1. Ba₂Ca₂SbBiS in I4mm, point defect N(S), substituted fraction x = 1/5: r2SCAN meta-GGA unit-cell parameter a 5.188 angstrom, unit-cell edge length c 18.20 angstrom, mean dopant-site bond length (CN = 4) 2.356 angstrom, volumetric strain based on volume per atom -2.796 %